Computed values

| compound | system | method | remark | energy of the transition state relative to the neutral site alone and a free H atom [eV] |
|---|---|---|---|---|
| near-interface regular Si–O bond, a-HfO2 on a-SiO2 | 1.3 Å into the amorphous SiO2 from interface 1, total charge 0, reaction: Si-O + a free H atom → Si• + H-O | RPBE | one path at one site in one model; the bonds that change differ from those named; the path may cross electronic states; an end point may not be fully relaxed; more than one step, with one saddle converged; not checked against measurements | 1.95 |
| V_O defect in the interface region of a-SiO2 on a-InGaZnO4 | 5.9 Å into the amorphous SiO2 from interface 2, total charge 0, reaction: Si-Si + a free H atom → Si• + H-Si, or a bridge of H | r2SCAN+rVV10 | one path at one site in one model; not checked against measurements | -0.15 |
| O vacancy near the interface of amorphous SiO2 on single-layer MoS2 | 2.5 Å into the amorphous SiO2 from interface 1, total charge 0, reaction: among the atoms of Si-Si + a free H atom, a step that breaks S-H and Si-Si and forms Si-O and Si-H | HSE06+D3(BJ) | one path at one site in one model; a more direct path may be much lower; may include a change elsewhere in the stack; more than one step, with one saddle converged; not checked against measurements | -0.14 |